beta-silicon nitride (P63/m, No. 176), v_Si-O_i complex, charge -3, spin 1/2, about Cs symmetry, nucleus: N with 2 Si at 1.61 to 1.62 Å, 3.65 Å from the atom with the most spin by r2SCAN on HSE06 geometries (remark: in a test radical the isotropic part was over 25% off the all-electron value) => isotropic ¹⁴N hfcc 9.56 MHz, nitrogen-14 anisotropic hyperfine parameter (A∥ − a)/2 1.57 MHz